Simulation summary

Calculations on a B-on-C substitution (B<sub>C</sub>) in 4H-SiC (4H polytype, charge +1, spin 1, on the quasi-cubic site of C, about Cs symmetry, nucleus: C with 4 Si at 1.88 to 1.90 Å, 3.09 Å from the atom with the most spin, mean of 4 alike) with DD-PBE0 on HSE06 geometries (remark: the ground state is unsure) yield an isotropic ¹³C hyperfine coupling constant of 4.23 MHz, a dipolar ¹³C hyperfine coupling constant T (A∥ = a<sub>iso</sub> + 2T) of 3.38 MHz and an atomic spin population (Voronoi partitioning) of 0.073 electrons.
Calculations on the nitrogen-vacancy (NV) center (N<sub>C</sub>–V<sub>C</sub>) in cubic diamond (C) (charge -2, spin 1/2, about Cs symmetry, nucleus: C with 4 C at 1.49 to 1.55 Å, 1.49 Å from the atom with the most spin, mean of 2 alike) with PBEsol on HSE06 geometries yield an isotropic ¹³C hyperfine coupling constant of -11.1 MHz, a dipolar ¹³C hyperfine coupling constant T (A∥ = a<sub>iso</sub> + 2T) of 0.84 MHz and an atomic spin population (Voronoi partitioning) of 0.000 electrons.
Calculations on a C-on-N substitution (C<sub>N</sub>) in AlN (charge +2, spin 1/2, about Cs symmetry, nucleus: C with 1 N at 1.59 Å and 4 Al at 1.95 to 2.30 Å, part of the defect and with the most spin) with r2SCAN on HSE06 geometries (remark: this charge is never the stable one; the ground state is unsure; in a test radical the isotropic part was over 25% off the all-electron value) yield an isotropic ¹³C hyperfine coupling constant of 105 MHz and a dipolar ¹³C hyperfine coupling constant T (A∥ = a<sub>iso</sub> + 2T) of 57.7 MHz.